DFT results

| Compound | Symmetry | Case | Method | Remark | Result |
|---|---|---|---|---|---|
| SiH(NMe2)3 adsorbed on fluorinated β-Ga2O3(010), with 2.9 terminal F and 8.7 bridging F per nm² | - | 0.73 intact molecules per nm² | r2SCAN+rVV10 | the surface is metastable, as it has a lower form | d_min(N_ads-Ga_surf) 2.00 Å; d_min(Si_ads-F_surf) 1.80 Å; maximum change in Si–N bond length upon adsorption 0.195 Å; maximum change in C–N bond length upon adsorption 0.061 Å; maximum change in C–H bond length upon adsorption -0.015 Å |
| one Pb atom on free-standing monolayer h-BN with a six-atom hole (one ring) | - | - | rev-vdW-DF2 on r2SCAN+rVV10 geometries | the same calculation in r2SCAN+rVV10 missed its lab check | adsorption energy at the most stable site, relative to the isolated atom (positive = bound) 5.19 eV; energy at the top of the pass-through barrier, relative to the atom far from the sheet -5.13 eV; ΔE at the most stable site, relative to an adatom on the defect-free sheet -4.71 eV; relative energy of the pass-through transition state (zero: adatom on pristine sheet) -4.64 eV |
| baddeleyite-type hafnium dioxide | - | defect pair of Y incorporated on the Hf sublattice and C incorporated on the O sublattice (Y(Hf)–C(O)), charge +2, at a 3-fold site of O, C1 symmetry, local vibrational mode: the 2nd highest of 2, mainly a stretch of O-C | HSE06 at r2SCAN's lattice | its lab check passed, but had no case like this | harmonic vibrational wavenumber 965 1/cm |
| dimer-reconstructed Si(100)-(2×1) surface with each dimer atom capped by one H | - | etch step (*Si)SiCl3 + Cl(g) → *Si• + SiCl4(g) (Cl• breaking the last Si-Si back bond; once the site has reacted with 2 HCl), 1.18 nm² surface cell | r2SCAN+rVV10 | not checked against measurements; without the halogen atom's spin-orbit coupling | adsorption energy before reaction (negative if bound) -0.32 eV |
| rhombohedral lanthanum aluminum oxide | - | Mn at an interstitial site (Mn(i)), in the most stable geometry along its diffusion pathway | DFT-PBEsol | rough, as the host's stress is far from linear; a rival form or path lies close; not checked against measurements | relaxation volume of the defect with charge 0 12.6 Å3 |
| gallium interstitial near the heterointerface of an amorphous Al2O3 film on amorphous InGa3Zn2O8 | - | 2.3 Å into the amorphous InGa3Zn2O8 from interface 1, bonded to 4 O at charge +3 | DFT-HSE06 | one site in one model; shallow levels aren't counted; includes a wider rearrangement of the stack | most stable charge state over the full E_F range of the a-InGa3Zn2O8 bandgap 3 e |
| moly disilicide | I4/mmm | Ir diffusing interstitially | RPBE on r2SCAN geometries | not checked against measurements | barrier to migration parallel to the (001) plane 3.12 eV; E_m (3D), upper bound 3.54 eV |
| surface obtained by adsorbing 7.0 HF per nm² on the bare (001) face of anatase TiO2 | - | removal of one surface atom as H2O(g), 1.28 nm² surface cell | RPBE//r2SCAN+rVV10 | not checked against measurements; a rebuilt layer, which a real surface needn't reach; an upper bound; the starting surface has a lower form | removal energy at the easiest site found, with any ligands taken from the surface 0.41 eV |
| amorphous In-Ga-Zn oxide (In:Ga:Zn = 1:4:1) | - | O vacancy with one H 3.0 Å away (charge 0; as a hydroxyl; the missing O was bonded to 1 In and 2 Ga; the metals nearest to the vacant site are Ga at 1.4 Å, In at 1.7 Å, Ga at 1.7 Å, Ga at 3.3 Å and Ga at 3.4 Å) | DFT-HSE06 | not checked against measurements; a learned potential made the glass; it may ionize in a larger cell | relative energy referenced to the average of the two adjacent charge states (if positive, not stable at any Fermi level) -0.61 eV |
| zircon-type hafnium orthosilicate | - | defect pair of a Si antisite on the Hf site and N incorporated on the O sublattice (Si(Hf)–N(O)), charge 0, spin 1/2, about Cs symmetry, nucleus: O with 2 Si at 1.66 to 1.80 Å and 1 Hf at 2.48 Å, 2.64 Å from the atom with the most spin, mean of 2 alike | DD-PBE0 on HSE06 geometries | - | a_iso(¹⁷O) -7.82 MHz; anisotropic part b of the ¹⁷O hyperfine interaction (A∥ = a_iso + 2b) -3.27 MHz; electric quadrupole interaction constant eQV_zz/h of O-17 -5.92 MHz; net spin within the atom's Voronoi cell 0.017 electrons |
| amorphous In-Zn-O with In:Zn = 5:1 | - | O atom (bonded to 2 In and 2 Zn at 2.01 to 2.09 Å), quenched structure 3, no defects | DFT-r2SCAN | such values missed their lab check; a learned potential made the glass | ¹⁷O NMR quadrupolar coupling parameter C_Q 3.15 MHz; quadrupolar asymmetry 0.20 |
| 4H-carborundum | - | defect pair of Ti incorporated on the Si sublattice and P incorporated on the C sublattice (Ti(Si)–P(C)), on the quasi-cubic site of C and the quasi-cubic site of Si, net spin 0 μB at charge +1 and 1 μB at charge 0 | DD-r2SCAN | from an extrapolated curve; such barriers missed their lab check, and real ones can be far lower | classical barrier to electron trapping by the defect in charge state +1, from configuration-coordinate curves 0.28 eV |
| amorphous In-Ga-Zn-O (In:Ga:Zn = 1:2:1) | - | O atom (neighbours Ga at 1.85 Å (which has 4 O), Ga at 1.86 Å (4 O), Zn at 2.00 Å (4 O); 3.36 Å from the defect) at an O vacancy (charge +2; the missing O was bonded to 2 Ga and 1 Zn; nearest metals Zn at 2.1 Å, Ga at 2.3 Å, Ga at 2.9 Å, Ga at 3.0 Å and Zn at 3.7 Å) | HSE06 ΔSCF on r2SCAN geometries | not checked against measurements; a learned potential made the glass; without the cell's charged background, about 0.2 eV higher per unit of positive charge | O 1s core-level shift (CLS) from the mean O binding energy in the pristine film 0.15 eV |
| WO2(OH)-OWO2OH + 2 HF reaction (aqueous, W-O cleavage, WO3 cluster model) | - | with 3 extra waters treated explicitly, 1 mol L⁻¹ preassembled etchant, metal first coordinates the incoming group | LC-ωPBE-D3(BJ)/SMD//B3LYP-D4 | this method missed its lab check; the metal has fewer neighbors than in many solids, so may react far more easily than its film; the metal may hold too few waters; ωB97M-V's barriers on metals are below measured ones; forms with a further bridge, which can be much lower, were left out | log10 of the Eyring rate constant per bond (s⁻¹) at 25 °C and 1 M preassociated etchant 3.7 |
| Al-doped rocksalt Zn0.67Mg0.33O with Al on 4.17% of cation sites and charge-compensating cation vacancies on 2.08% | - | stress-free, Zn29Mg16Al2O48 SQS supercell, one configuration | HSE06 on r2SCAN+rVV10 geometries | this method missed its lab check | theoretical energy band gap (counting any defect levels) 3.68 eV |
| In on Si's site near the interface of pseudomorphic Si0.75Ge0.25 on Si(001) | - | 2.0 Å into the Si from interface 1, at a site bonded to 4 Si | TASK | one site in one model; shallow levels aren't counted | defect charge q stable over the whole Si0.75Ge0.25 bandgap -1 e |